Sn2TeS3 (space group No. 5)
functional: r²SCAN
mean bond length at the Te site for 2-fold coordination: 2.741 Å